compound	symmetry	method	result
tetragonal TlAg$_{2}$GaSe$_{4}$	I$\bar{4}$	r2SCAN with spin–orbit coupling	VB spin splitting 0.00 meV; linear-in-k valence-band spin-splitting parameter 0.26 eV Å; spin splitting Δ$_{CB}$ 0.00 meV; CB spin-splitting coefficient α 0.36 eV Å
monoclinic In$_{3}$TeCl$_{7}$	Cm	r2SCAN with spin–orbit coupling	VB spin splitting 42 meV; linear-in-k valence-band spin-splitting parameter 0.55 eV Å; spin splitting Δ$_{CB}$ 0.00 meV; CB spin-splitting coefficient α 0.22 eV Å
rhombohedral Na$_{2}$LiLaBr$_{6}$	R3	r2SCAN with spin–orbit coupling	VB spin splitting 0.00 meV; spin splitting Δ$_{CB}$ 4 meV
CsK2CuO2	I4/mmm	r2SCAN with spin–orbit coupling	VB spin splitting 0.00 meV; linear-in-k valence-band spin-splitting parameter 0.00 eV Å; spin splitting Δ$_{CB}$ 0.00 meV; CB spin-splitting coefficient α 0.00 eV Å
cubic potassium hexafluoronickelate(IV)	Fm$\bar{3}$m	r2SCAN with spin–orbit coupling	VB spin splitting 0.00 meV; linear-in-k valence-band spin-splitting parameter 0.00 eV Å; spin splitting Δ$_{CB}$ 0.00 meV; CB spin-splitting coefficient α 0.00 eV Å
LiLaMo2O8	I-4	r2SCAN with spin–orbit coupling	VB spin splitting 0.00 meV; spin splitting Δ$_{CB}$ 0.00 meV
triclinic C$_{15}$H$_{15}$NSe$_{2}$	P$\bar{1}$	r2SCAN with spin–orbit coupling	VB spin splitting 0.00 meV; linear-in-k valence-band spin-splitting parameter 0.00 eV Å; spin splitting Δ$_{CB}$ 0.00 meV; CB spin-splitting coefficient α 0.00 eV Å
alpha-PbSnF4	P4/nmm	r2SCAN with spin–orbit coupling	VB spin splitting 0.00 meV; linear-in-k valence-band spin-splitting parameter 0.00 eV Å; spin splitting Δ$_{CB}$ 0.00 meV; CB spin-splitting coefficient α 0.00 eV Å
tetragonal Ta$_{2}$Co$_{2}$InSb	I$\bar{4}$2d	r2SCAN with spin–orbit coupling	VB spin splitting 0.00 meV; spin splitting Δ$_{CB}$ 0.00 meV
monoclinic C$_{16}$H$_{17}$NO$_{2}$S	P2$_{1}$	r2SCAN with spin–orbit coupling	VB spin splitting 0.00 meV; spin splitting Δ$_{CB}$ 0.00 meV
triclinic BiAuBr$_{6}$	P$\bar{1}$	r2SCAN with spin–orbit coupling	VB spin splitting 0.00 meV; linear-in-k valence-band spin-splitting parameter 0.00 eV Å; spin splitting Δ$_{CB}$ 0.00 meV; CB spin-splitting coefficient α 0.00 eV Å
monoclinic Rb$_{3}$BS$_{3}$	P2$_{1}$/c	r2SCAN with spin–orbit coupling	VB spin splitting 0.00 meV; linear-in-k valence-band spin-splitting parameter 0.00 eV Å; spin splitting Δ$_{CB}$ 0.00 meV; CB spin-splitting coefficient α 0.00 eV Å
type-IV clathrate Si	P6/mmm	r2SCAN with spin–orbit coupling	VB spin splitting 0.00 meV; linear-in-k valence-band spin-splitting parameter 0.00 eV Å; spin splitting Δ$_{CB}$ 0.00 meV; CB spin-splitting coefficient α 0.00 eV Å
orthorhombic Ca$_{5}$Sn$_{2}$P$_{6}$	Pbam	r2SCAN with spin–orbit coupling	VB spin splitting 0.00 meV; linear-in-k valence-band spin-splitting parameter 0.00 eV Å; spin splitting Δ$_{CB}$ 0.00 meV; CB spin-splitting coefficient α 0.00 eV Å
rhombohedral GeNb(PO$_{4}$)$_{3}$	R3c	r2SCAN with spin–orbit coupling	VB spin splitting 0.00 meV; spin splitting Δ$_{CB}$ 0.00 meV
C22H18Cl4O4	C2/m	r2SCAN with spin–orbit coupling	VB spin splitting 0.00 meV; linear-in-k valence-band spin-splitting parameter 0.00 eV Å; spin splitting Δ$_{CB}$ 0.00 meV; CB spin-splitting coefficient α 0.00 eV Å